With r2SCAN ΔSCF on r2SCAN+rVV10 geometries, we obtain for an O atom (in OS; bonded to S, and to Al of the surface) of reacted SOCl2 (split into OS (on Al and Ni) and 2 × Cl (on Al and Ni)) on clean NiAl(110) (1.08 nm⁻² coverage) (remark: its lab check passed, but had no case like this; other products may be lower) an O 1s core-level binding energy (CLBE, Fermi-level reference, aligned to one measured peak) of 529.96 eV. Calculations on gaseous CoCp(C2H4)2 (name: (cyclopentadienyl)bis(ethylene)cobalt) with ωB97M-V without VV10//ωB97X-D3(BJ) yield an electric dipole moment of 0.49 D.